NiNb2O6 (P42/n) was studied in r²SCAN+U, where its lowest optical vibration at Γ equals 77 cm⁻¹.

MnSiO3 (P21/c) was studied in r²SCAN+U, where its lowest optical vibration at Γ equals 64 cm⁻¹.

Within r²SCAN+U, Ag2CuO4 (P21/c) is found to have a lowest optical vibration at Γ of 83 cm⁻¹.

Within r²SCAN+U, FeAl2V3O12 (C2/m, no. 12) is found to have a lowest optical vibration at Γ of 113 cm⁻¹.

CoNb2O6 (P42/mnm, no. 136) was studied in r²SCAN+U, where its lowest optical vibration at Γ equals -96 cm⁻¹.

Within r2SCAN, MnTi2O5 (C2/c, no. 15) is found to have a lowest optical vibration at Γ of 127 cm⁻¹.

Li2VHO2 (P-3m1, no. 164) was studied in r2SCAN, where its lowest optical vibration at Γ equals 198 cm⁻¹.

Gd2CuTiO6 (P21/c, no. 14) was studied in r²SCAN+U, where its lowest optical vibration at Γ equals 77 cm⁻¹.

Within r²SCAN+rVV10, LiVS2 (P63/mmc) is found to have a lowest optical vibration at Γ of 72 cm⁻¹.

Within r²SCAN+U, GdFeO3 (P63cm, no. 185) is found to have a lowest optical vibration at Γ of 75 cm⁻¹.

Within r²SCAN+U, Bi2FeGaO6 (Pc, no. 7) is found to have a lowest optical vibration at Γ of 53 cm⁻¹.

LaGdCuTiO6 (Pc, no. 7) was studied in r²SCAN+U, where its lowest optical vibration at Γ equals 75 cm⁻¹.

LiNbO3-type MnTiO3 was studied in r²SCAN+U, where its lowest optical vibration at Γ equals 160 cm⁻¹.

TlNbO2F2 (Pc, no. 7) was studied in r²SCAN+rVV10, where its lowest optical vibration at Γ equals 23 cm⁻¹ and its highest vibration at Γ, with the longitudinal shift equals 929 cm⁻¹.

Within r2SCAN, Ta2Zn3Al14Ge (R-3m) is found to have a lowest optical vibration at Γ of 17 cm⁻¹ and a highest vibration at Γ, without the longitudinal shift of 356 cm⁻¹.

Within r2SCAN, MnSiN2 (Pna21, no. 33) is found to have a lowest optical vibration at Γ of 141 cm⁻¹.

Within r²SCAN+U, LaBiFe2O6 (R3) is found to have a lowest optical vibration at Γ of 86 cm⁻¹.

MgTeS3 (P63, no. 173) was studied in r²SCAN+rVV10, where its lowest optical vibration at Γ equals 88 cm⁻¹, its highest vibration at Γ, with the longitudinal shift equals 386 cm⁻¹ and its mean frequency of the polar vibrations equals 233 cm⁻¹.

Within r²SCAN+D4, Bi2As2O5S (P-1, no. 2) is found to have a lowest optical vibration at Γ of 42 cm⁻¹ and a highest vibration at Γ, with the longitudinal shift of 735 cm⁻¹.

Li2I3 (C2/m, no. 12) was studied in r²SCAN+D4, where its lowest optical vibration at Γ equals 31 cm⁻¹, its highest vibration at Γ, with the longitudinal shift equals 286 cm⁻¹ and its least principal static permittivity equals 9.78.

Within r²SCAN+rVV10, InSi2P (P21/m) is found to have a lowest optical vibration at Γ of 49 cm⁻¹, a highest vibration at Γ, with the longitudinal shift of 495 cm⁻¹ and a polar coupling factor 1/ε∞ − 1/ε0 of 0.0102.

SiC2 (Pbam, no. 55) was studied in r²SCAN+rVV10, where its lowest optical vibration at Γ equals 68 cm⁻¹ and its highest vibration at Γ, without the longitudinal shift equals 1353 cm⁻¹.

Y3Sn2SbTe8 (C2/m, no. 12) was studied in r²SCAN+rVV10, where its lowest optical vibration at Γ equals 30 cm⁻¹, its highest vibration at Γ, with the longitudinal shift equals 191 cm⁻¹ and its mean frequency of the polar vibrations equals 55 cm⁻¹.

Within r²SCAN+rVV10, LiSrP (P63/mmc) is found to have a lowest optical vibration at Γ of 95 cm⁻¹, a highest vibration at Γ, with the longitudinal shift of 452 cm⁻¹ and a mean frequency of the polar vibrations of 149 cm⁻¹.

CaGdTiMoO6 (P21, no. 4) was studied in r²SCAN+U, where its lowest optical vibration at Γ equals 95 cm⁻¹.

Sr2LaO3 (Immm, no. 71) was studied in r²SCAN+rVV10, where its lowest optical vibration at Γ equals 121 cm⁻¹ and its highest vibration at Γ, without the longitudinal shift equals 343 cm⁻¹.

Within r2SCAN, LiCuSi (Pnma, no. 62) is found to have a lowest optical vibration at Γ of 90 cm⁻¹ and a highest vibration at Γ, without the longitudinal shift of 403 cm⁻¹.

Within r2SCAN, Mg3Zr12N16 (Im-3m, no. 229) is found to have a lowest optical vibration at Γ of 102 cm⁻¹ and a highest vibration at Γ, without the longitudinal shift of 571 cm⁻¹.

LiFeF4 (P21/c, no. 14) was studied in r²SCAN+U, where its lowest optical vibration at Γ equals 70 cm⁻¹.

Cr2Ti3GeO11 (P-1, no. 2) was studied in r²SCAN+U, where its lowest optical vibration at Γ equals 129 cm⁻¹.

LaAg4Cd7 (I41/a, no. 88) was studied in PBEsol, where its lowest optical vibration at Γ equals 30 cm⁻¹, its highest vibration at Γ, without the longitudinal shift equals 174 cm⁻¹ and its frequency of La in step with its own copies equals 72 cm⁻¹.

Bi4As4O11S (P-1, no. 2) was studied in r²SCAN+D4, where its lowest optical vibration at Γ equals 21 cm⁻¹, its highest vibration at Γ, with the longitudinal shift equals 758 cm⁻¹ and its static permittivity across the layers equals 22.42.